DFT results

Calculations on rhombohedral Na2BaSnCl6 (R3) with r2SCAN yield an E_f of -2.02 eV atom⁻¹.
With HSE06, we obtain for trigonal MgZnInSn (P3m1) an E_f of 0.06 eV atom⁻¹.
With r2SCAN, we obtain for orthorhombic MnNi5 (Cmmm) (sheared by +3.38% between the [100] and [010] axes) (remark: without LO-TO splitting) a highest optical phonon frequency at Γ of 292 cm⁻¹.
Calculations on monoclinic Li2PtO3 (C2/m) with PBEsol yield a B0 of 112 GPa.
Calculations on hexagonal Ba2MgCl6 (P-62m) with PBE0-1/3+SOC yield a lowest optical-branch frequency at the BZ center (negative for an imaginary mode) of -45.56 cm⁻¹.
Calculations on Ca4N2ClI (R-3m) (+1.2% biaxial strain in the (11-20) plane) with PBEsol yield a cell volume per atom of 20.6 Å³ per atom.
With r2SCAN, we obtain for monoclinic Mg2Zn2Se3S (C2) a density of 3.945 g/cm3, a mean nearest-neighbour distance of 2.421 Å, a lattice constant a of 12.76 Å, a unit cell dimension b of 5.746 Å, a c lattice constant of 5.755 Å and an angle β between the conventional lattice vectors a and c of 116.5 °.
Calculations on orthorhombic ordered Zr0.25Hf0.75C (Cmmm) (keeping the ZrTa3C4 lattice) with r2SCAN yield a mean nearest-neighbour distance of 2.253 Å and an average distance from the Hf site to its 6 nearest neighbors of 2.255 Å.